Calculated properties

When a neutral Ni-on-Pt antisite (next to 4 Fe and 8 Pt) in Fe4Pt5Ni4 in P-1 (26-atom cell, from the pure elements) is calculated with PET-OMat-S (machine-learned potential), the formation energy is 0.05 eV. When BeAg2GeS4 in I-4 is calculated with DFT-HSE06, the formation energy is -0.54 eV/atom. We ran DFT-PBEsol on Cd at the Ti position in gamma-CuTi-type TiAg (1/16 substitution) and found that its density of states within about 0.4 eV of the Fermi level is 0.635 states/eV per atom. We ran r²SCAN0 on Mg at the In position (site 3 of 4) in In2AlP3 in P3m1 (1/16 substitution) and found that its calculated gap between filled and empty levels is 0.000 eV.